Calculated properties

indium(III) phosphide, P interstitial (P_i), total spin moment of 0 μB in the +3 charge state and 1 μB in the +2 charge state
functional: r2SCAN
remark: one charge is never the lowest (negative U); this method missed its lab check
(2+/3+) defect level above the top of the valence band: 0.00 eV
(2+/3+) defect level below the bottom of the conduction band: 1.03 eV

α-AlF3 (space group R-3c), interstitial O
functional: HSE06
remark: a lower state may be missing; a charge may not be stable; the host's gap may be too narrow; this method missed its lab check
(-/0) defect level above the top of the valence band: 6.23 eV
(-/0) defect level below the bottom of the conduction band: 4.32 eV

beta-gallium(III) oxide (space group C2/m, monoclinic), substitutional C on the O site complexed with a missing O atom (C_O–v_O), O sites: CN = 3 to Ga, d_avg = 1.91 Å, and CN = 4 to Ga, d_avg = 2.01 Å, M = 0 μB (q = 0), 1 μB (q = -1)
functional: HSE06
remark: one charge is never the lowest (negative U)
(-/0) defect level above the top of the valence band: 3.88 eV
(-/0) defect level below the bottom of the conduction band: 0.32 eV

gallium(III) nitride, substitutional Ca on the Ga site complexed with substitutional S on the N site (Ca_Ga–S_N), global-minimum configuration found for each charge state
functional: HSE06
remark: not checked against measurements
(0/+) defect level above the top of the valence band: 0.32 eV
d(ET − EV)/dp, +1/0 level: -3 meV/GPa
pressure derivative of the (+1/0) level depth below the conduction-band minimum: 41 meV/GPa

tetragonal PTO (space group P4mm, tetragonal), interstitial Pd (Pd_i)
functional: HSE06
remark: a lower state may be missing; less sure for a partly filled d or f shell; a charge may not be stable; the host's gap is unsure; this method missed its lab check
(+/2+) defect level above the top of the valence band: 2.10 eV
(+/2+) defect level below the bottom of the conduction band: 1.02 eV
(0/+) defect level above the top of the valence band: 2.27 eV
(0/+) defect level below the bottom of the conduction band: 0.85 eV

tetragonal rutile stannic oxide, substitutional Hg on the Sn site (Hg_Sn), total spin moment of 1 μB in the +1 charge state and 2 μB in the 0 charge state
functional: HSE06
(0/+) defect level above the top of the valence band: 0.57 eV
(0/+) defect level below the bottom of the conduction band: 2.29 eV

monoclinic hafnia, missing Hf atom complexed with interstitial H (v_Hf–H_i), total spin moment of 1 μB in the 0 charge state and 0 μB in the -1 charge state
functional: DD-r²SCAN
(-/0) defect level above the top of the valence band: 2.18 eV
(-/0) defect level below the bottom of the conduction band: 4.40 eV

cubic ordered AlSb0.125As0.875 (space group F-43m, cubic), substitutional Zn on the Al site (Zn_Al), ordered-alloy host, Wyckoff position 16e, coordinated by 3 As and 1 Sb (mean bond length 2.49 Å)
functional: HSE06
remark: may be too deep; not checked against measurements
(-/0) defect level above the top of the valence band: 0.41 eV
(-/0) defect level below the bottom of the conduction band: 1.26 eV

silicon, substitutional Pt impurity complexed with interstitial H (Pt_Si–H_i), global-minimum configuration found for each charge state
functional: r2SCAN
remark: the spin is unsure
(-/0) defect level above the top of the valence band: 0.55 eV
d(ET − EV)/dp, 0/-1 level: -3 meV/GPa
pressure derivative of the (0/-1) level depth below the conduction-band minimum: -14 meV/GPa

α-Al2O3 (space group R-3c), interstitial Pt, net spin 0 μB at charge +2 and 1 μB at charge +1
functional: DD-r²SCAN
(+/2+) defect level above the top of the valence band: 4.77 eV
(+/2+) defect level below the bottom of the conduction band: 5.38 eV

ZrSiO4 (space group I41/amd), K on Si's site
functional: DD-RSH-CAM
(+/2+) defect level above the top of the valence band: 2.73 eV
(+/2+) defect level below the bottom of the conduction band: 5.27 eV
(3-/-) defect level above the top of the valence band: 4.16 eV
(3-/-) defect level below the bottom of the conduction band: 3.84 eV

Ga on Mo's site in free-standing monolayer 2H-MoTe2
functional: r²SCAN+rVV10
remark: such values missed their lab check
(0/+) defect level above the top of the valence band: 0.01 eV
(0/+) defect level below the bottom of the conduction band: 1.16 eV
charge-state transition energy E(+1/0) on the absolute vacuum scale: -5.06 eV
(-/0) defect level above the top of the valence band: 0.69 eV
(-/0) defect level below the bottom of the conduction band: 0.49 eV
charge-state transition energy E(0/-1) on the absolute vacuum scale: -4.39 eV

rutile GeO2 (space group P42/mnm), Mo on Ge's site, net spin 1 μB at charge +1 and 2 μB at charge 0
functional: HISS
remark: this method missed its lab check
(0/+) defect level above the top of the valence band: 2.78 eV
(0/+) defect level below the bottom of the conduction band: 2.26 eV

zinc-blende GaAs (space group F-43m), Ga on As's site next to Mg on Ga's site, in its lowest form at each charge
functional: HSE06
(0/3+) defect level above the top of the valence band: 0.03 eV
d(ET − EV)/dp, +3/0 level: -21 meV/GPa
pressure derivative of the (+3/0) level depth below the conduction-band minimum: 138 meV/GPa

3R-MoS2 (space group R3m), Li on Mo's site
functional: r²SCAN+rVV10 with HSE06 band edges
(-/0) defect level above the top of the valence band: 0.27 eV
(-/0) defect level below the bottom of the conduction band: 1.16 eV
(2-/-) defect level above the top of the valence band: 0.88 eV
(2-/-) defect level below the bottom of the conduction band: 0.55 eV

magnesium interstitial in amorphous La2Si2O7, ground-state site in each structural model, averaged over models
functional: r2SCAN
remark: not checked against measurements; a learned potential made the glass; a charge between them is left out, as it didn't stay on the guest
(0/2+) defect level above the top of the valence band: 3.90 eV